compound, space group, system, method, remark, result
As substituted for Si at the coincidence interface of tetragonal MoSi₂(110) and the O-terminated α-quartz SiO₂(0001) surface, -, "on the most open Si position, 1 solute per 1.59 nm², 9:7 surface-cell ratio, 19° in-plane rotation, SiO₂ under 4.4% and 4% strain", r2SCAN, "not checked against measurements; an idealized interface, with no sites tried inside the SiO2; the partner has distorted", segregation energy from a substitutional site in bulk MoSi2 (negative if bound) -1.01 eV
polar Pca2₁ phase of Hf₀.₅Zr₀.₅O₂ doped with N on 3.12% of anion sites and compensated by vacancies on 1.56% of O sites, -, "(001) epitaxial film, biaxial strain of -2%, alloy modelled by one Hf₁₆Zr₁₆O₆₁N₂ SQS, spatially uniform switching via a tetragonal structure", PBEsol, the same calculation in r2SCAN+rVV10 missed its lab check; real films switch at far lower fields, intrinsic coercive field from the path's steepest slope (forward) 12.2 MV/cm; intrinsic coercive field from the path's steepest slope (backward) 9.1 MV/cm
Ni₂Al₃, P-3m1, "vacancy-mediated migration of Y, on the Al sublattice, in a pair with one Al vacancy", r2SCAN, not checked against measurements; the host rearranges differently round the pair and the lone vacancy, solute-vacancy binding energy (positive if they attract) 2.22 eV
NbC, Fm-3m, "in shear on (110) along [1-10], other stresses relaxed", RPBE, past the first instability in r2SCAN, true shear stress (at 10.5% shear strain) 23.9 GPa; true shear stress (at 14% shear strain) 29.1 GPa; true shear stress (at 17.5% shear strain) 32.1 GPa; true shear stress (at 21% shear strain) 33.0 GPa; true shear stress (at 24.5% shear strain) 32.2 GPa
InGaZnO₄ quenched into the amorphous state at 270 K ps⁻¹, -, "O atom (neighbours Ga at 1.85 Å (which has 4 O), Ga at 1.85 Å (4 O), In at 2.26 Å (5 O); 2.37 Å from the defect) at an O vacancy (charge +2; the missing O was bonded to 2 Ga and 1 Zn; nearest metals Ga at 2.1 Å, Ga at 2.7 Å, Zn at 2.7 Å, Ga at 3.4 Å and Zn at 3.9 Å), broadening = 1 eV, energy calibrated to expt. ZnO peak", r2SCAN with half a core hole, such values missed their lab check; a learned potential made the glass, onset of the O K-edge absorption (where the cross-section reaches 0.25 Mb) 532.53 eV; centroid of the O K-edge absorption (over 528 to 548 eV) 538.86 eV; peak energy of the O K-edge absorption (1st of 3 peaks) 535.0 eV; peak energy of the O K-edge absorption (2nd of 3 peaks) 538.9 eV; peak energy of the O K-edge absorption (3rd of 3 peaks) 545.8 eV
BN, -, "primary knock-on nitrogen atom, hexagonal BN structure, atom with 3 B neighbours, 192 atoms at 0 K, lattice from r2SCAN+rVV10, recoil direction [-0.1 -0.52 0.62 1] (77° from a bond), passing 1.2 Å from the B atom 3.0 Å along the path, one run with a 24.8 eV recoil", RPBE on r2SCAN geometries, not checked against measurements, potential energy over the perfect crystal's (at the trajectory's highest frame) 18.71 eV
one oxygen atom introduced into the amorphous TaB₂ structure, -, "in one cell, at the most stable site, with nearby atoms B 1.49, Ta 2.07, Ta 2.14, Ta 2.17 Å away, without zero-point energy", PBEsol on rescaled r2SCAN geometries, "not checked against measurements; a most stable site has a host atom moved to another place, and a lower one may have been missed; a learned potential made the glass", "solution energy at the most stable site (per atom, from triplet O2 gas) -2.25 eV"
cubic SrTiO₃, -, Pd_Sr defect, HSE06, -, "distance from the Pd atom to its nearest neighbour, O (charge -1) 2.29 Å; displacement of the Pd atom from the lattice site (charge -1) 0.47 Å; distance from the Pd atom to its nearest neighbour, O (charge -2) 2.65 Å; displacement of the Pd atom from the lattice site (charge -2) 0.23 Å"
a-InGaZnO (In:Ga:Zn = 1:4:1), -, "O atom (bonded to 1 In and 2 Ga; 3.11 Å from the defect) at interstitial H (charge +1; as a hydroxyl; nearest metals Ga at 2.3 Å, Ga at 2.4 Å, Ga at 2.7 Å, Ga at 3.0 Å and Ga at 3.0 Å)", r2SCAN, such values missed their lab check; a learned potential made the glass, quadrupole coupling C_Q of ¹⁷O 2.99 MHz; field-gradient asymmetry η 0.71
"In(OH)F(H₂O)–NHIn(OH)₂(H₂O) + H₃O⁺(aq) (In–N acid hydrolysis, InN cluster model)", -, hydrolysis in 1 M etchant with 3 extra explicit solvent waters, LC-ωPBE-D3(BJ)/SMD//B3LYP-D4, "this method missed its lab check; the change with temperature is unreliable; the metal has fewer neighbors than in many solids, so may react far more easily than its film; the metal may hold too few waters; ωB97M-V's barriers on metals are below measured ones; forms with a further bridge, which can be much lower, were left out", "log10 of the Eyring rate per bond in s⁻¹ (80 °C, 1 mol/L of etchant) 1.0; log10 of the Eyring rate per bond in s⁻¹ (160 °C, 1 mol/L of etchant) 3.0"
rutile (TiO₂), -, "Rh_Ti defect, charge +2, spin 3/2, about C2 symmetry, nucleus: Rh with 6 O at 1.82 to 1.97 Å, part of the defect and with the most spin", HSE06, "transition-metal guests' couplings missed their lab check; the ground state is unsure; the orbital term is left out, and may be large", isotropic ¹⁰³Rh hyperfine coupling a 31.4 MHz; axial ¹⁰³Rh hyperfine coupling b (A∥ = a + 2b) 2.39 MHz
monoclinic (P21/c) HfO2 with Mg on 3.12% of the cation sites and Ta on 6.25% of the cation sites, -, "stress-free, one quasi-random Hf29Ta2MgO64 cell", r2SCAN+rVV10, -, mean Bader charge of Ta 3.04 e; mean Bader charge of Hf 2.72 e; mean Bader charge of Mg 1.78 e; mean Bader charge of O -1.36 e
"Nb_2 on bare Si(100)-p(2×2) featuring buckled surface dimers, no passivation", -, "lowest-energy structure found, unreacted with the surface", r2SCAN+rVV10, this method missed its lab check; may include a change of the surface itself; rests on an intact structure that is metastable against reacting with the surface, energy per atom relative to the bulk metal 0.98 eV; binding energy per atom against free atoms (positive if bound) 5.78 eV
clean (11-20) surface of GaN, -, "reaction C3H8(g) → CH(CH3)2* + H* (dissociative adsorption; CH(CH3)2 goes to the Ga atom and H to the N atom) at two bonded surface atoms (bare Ga and bare N), slab area 1.14 nm² per cell", transition-state theory on r2SCAN+rVV10, this method missed its lab check on barriers; a lower path may exist, "log10 of the rate of crossing the barrier in s⁻¹ (from the gas at 1 Torr, per free site, 700 °C) -3.5; log10 of the rate of crossing the barrier in s⁻¹ (from the gas at 1 Torr, per free site, 900 °C) -2.4; log10 of the rate of crossing the barrier in s⁻¹ (from the gas at 1 Torr, per free site, 1100 °C) -1.6; log10 of the rate constant of crossing the barrier in s⁻¹ (from the adsorbed state, 700 °C) 4.5; log10 of the rate constant of crossing the barrier in s⁻¹ (from the adsorbed state, 900 °C) 5.8; log10 of the rate constant of crossing the barrier in s⁻¹ (from the adsorbed state, 1100 °C) 6.8"
4H-SiC, -, "Sc_Si defect, 4H polytype, charge 0, spin 1/2, on the quasi-cubic site of Si, about Cs symmetry, nucleus: Si with 4 C at 1.87 to 1.88 Å, 1.87 Å from the atom with the most spin, mean of 3 alike", r2SCAN on HSE06 geometries, the isotropic part lacks core polarization, isotropic ²⁹Si hyperfine coupling a 23.3 MHz; axial ²⁹Si hyperfine coupling b (A∥ = a + 2b) -0.74 MHz
B1 PbSe, -, Cuᵢ defect, r2SCAN+rVV10, -, Bader charge of the Cu atom (defect charge +1) 0.33 e
zinc-blende GaAs, -, "V_Ga-Se_As pair, charge -1, spin 1/2, about Cs symmetry, nucleus: As with 4 Ga at 2.45 to 2.47 Å, 4.15 Å from the atom with the most spin, mean of 2 alike", r2SCAN on HSE06 geometries, probably depends on the cell's size; the isotropic part lacks core polarization; in a test radical the isotropic part was over 25% off the all-electron value, isotropic ⁷⁵As hyperfine coupling a 12.5 MHz; axial ⁷⁵As hyperfine coupling b (A∥ = a + 2b) 10.4 MHz
cubic Y₂O₃, Ia-3, "Oᵢ-Ge_Y pair, Y site (6 × O, 2.25–2.33 Å), q = +1", r2SCAN, -, Bader charge of Y (one atom 4.1 Å from the defect's centre) 2.20 e
a Ge dangling bond (backed by three Ge) near the interface of SiO2 on Ge(001), -, "1.1 Å into the Ge from interface 2, total charge 0, reaction: Ge• + HF → Ge-F + H", RPBE + transition-state theory with a kT/h prefactor, one path at one site in one model; a route with other bond changes is lower; not checked against measurements, log10 of the zero-point-corrected forward rate per second (at 125 °C) -13.0; log10 of the zero-point-corrected forward rate per second (at 400 °C) -2.2; log10 of the zero-point-corrected reverse rate per second (at 125 °C) 9.9; log10 of the zero-point-corrected reverse rate per second (at 400 °C) 11.4
cassiterite (SnO₂), -, "Zn_Sn-Ta_Sn pair, charge +1, spin 1, about C1 symmetry, nucleus: Ta with 6 O at 1.86 to 2.09 Å, part of the defect, 4.9 Å from the atom with the most spin", DD-PBE0 on HSE06 geometries, -, net spin on the atom (in its Voronoi cell) -0.002 electrons
Cl diffusion along the coincidence interface of Mo(110) with bcc Ta(110), -, "matched at 9:8 surface cells, rotated by 19.5°, Ta strained by 1.1% and 1.1%", r2SCAN, "this method missed its lab check; an idealized interface; metastable, as the host can rebuild around the defect; the defect probably lies lower away from the interface; an atom of the conductor has entered the other material", "activation energy including any defect formation (along [-111]) 3.74 eV; activation energy including any defect formation (along [1-12]) 3.74 eV; activation energy in the easiest direction minus the bulk's 0.67 eV; activation energy in the easiest direction minus the bulk's, plus the segregation energy -1.17 eV"
[Cu(NO₃)₃(H₂O)₂]⁻ in aqueous solution, -, "square pyramidal, doublet, ligand bound by 3 O; ligand, in any protonation state: nitrate", ωB97M-V/SMD//B3LYP-D4 with no outer waters, -, intrinsic atomic orbital charge on Cu 1.42 e; mean intrinsic atomic orbital charge per NO3 ligand -0.83 e; mean intrinsic atomic orbital charge per water ligand 0.03 e; intrinsic atomic orbital charge on the most positive H 0.426 e; spin population on Cu 0.77
β-Si3N4, P63/m, "C on Si's site next to Ti on Si's site, charge -1, spin 1/2, about Cs symmetry, nucleus: Ti with 5 N at 1.93 to 2.42 Å, part of the defect and with the most spin", HSE06, not checked against measurements, quadrupole coupling eQVzz/h of ⁴⁷Ti -30.7 MHz; field-gradient asymmetry η 0.49
"Ge–Ge bond cleavage in GeH(GeH₃)(OH)-GeH₃ (Ge cluster model) by H2O, assisted by H₃PO₄, in aqueous solution", -, "adduct-free direct pathway, 1 M etchant, 3 added explicit waters", PBE0-D3(BJ)/SMD//B3LYP-D4, "this method missed its lab check; in ωB97M-V/SMD it lies below a neighboring minimum, so is no barrier from that side", "Gibbs energy of the second transition state relative to the separated reactants (H transfer, 25 °C) 132.8 kJ/mol"
LiF(100), -, "reaction Li(PEt3)* + F* → Li vacancy + LiF(PEt3)(g) at a top Li atom (originally bonded to 5 F), 1.18 nm² cell", rev-vdW-DF2//r2SCAN+rVV10, not checked against measurements, desorption energy of the etch product 3.51 eV
zinc-blende InP, -, "Si_In-N_P pair, +1 charge state, C_3v configuration", HSE06 at r2SCAN's lattice, -, "bond length N-Si (at the defect, 64-site cell, one k-point) 1.792 Å"
"initially bare Mo(100), after adsorbing 7.6 H per nm²", -, "removal of one surface atom as Mo(g), 0.79 nm² cell", RPBE//r2SCAN+rVV10, not checked against measurements; an upper bound; r2SCAN+rVV10's magnetism here may be an artefact, "removal energy (at the easiest site found, with any ligands taken from the surface) 5.91 eV"
the gas-phase protolysis Ta(CH3O)2(NH2)3 + NH3 → Ta(CH3O)(NH2)4 + CH3OH, -, -, PBE0-D3(BJ)//ωB97X-D3(BJ), the same calculation in ωB97M-V missed its lab check on activation energies; the saddle lies below the separated products, "activation enthalpy at 298 K (from separated reactants, singlet path) 38.8 kJ/mol"
clean InSb(110), -, "reaction Zn(C2H5)2(g) → ZnC2H5* + C2H5* (dissociative adsorption; ZnC2H5 goes to the Sb atom and C2H5 to the In atom) at two bonded surface atoms (bare In and bare Sb), 1.80 nm² cell", r2SCAN+rVV10, this method missed its lab check on barriers, activation barrier (from the adsorbed state) 0.48 eV; transition-state energy (relative to the separated reactants) -0.44 eV; reverse barrier 0.59 eV; overall barrier (largest rise from any state to a later one) 0.48 eV
amorphous In-Ga-Zn oxide (In:Ga:Zn = 4:1:1), -, "H atom (neighbours Zn at 1.62 Å (which has 3 O), In at 2.14 Å (6 O); nearest O at 2.55 and 2.73 Å) at an O vacancy holding one H (charge -1; as H on metal; the missing O was bonded to 3 In and 1 Zn; nearest metals In at 1.9 Å, Zn at 2.2 Å, In at 2.3 Å, In at 2.5 Å and Ga at 3.2 Å)", r2SCAN, "such values missed their lab check, which had only other elements; a learned potential made the glass; it may ionize in a larger cell; metals trap two of the electrons, and in HSE06 such forms are almost never as stable as charge +1", quadrupole coupling C_Q of ²H 0.049 MHz; field-gradient asymmetry η 0.37
InAl₃P₄, P-43m, "Ga_In defect, ordered phase of the alloy", HSE06, -, only stable charge 0.00 e
rock-salt MgO, -, "N_O defect, total spin moment of 1 μB in the +4 charge state and 0 μB in the +3 charge state", HISS, "it has rearranged away from the named sites; an unsure charge correction; such barriers missed their lab check, and real ones can be far lower", classical capture barrier from the configuration-coordinate curves (hole capture at charge +3) 0.14 eV; Marcus capture barrier (hole capture at charge +3) 0.14 eV